- substitutional P on Si site 13 (6 Ti and 1 Si neighbors) in the film of the amorphous Ti0.50Si0.50/Si contact (sample 8): PET-MAD (a learned potential, unrelaxed) energy change on segregation from the bulk -0.808 eV
- a Σ9(221) grain boundary in Ir with Si in hole 1: DFT (r2SCAN) average segregation energy per defect -0.856 eV, grain boundary energy (GBE) 0.651 J m⁻², volume expansion per unit boundary area 0.710 Å, specific resistance γ_R 0.6883 fΩ m²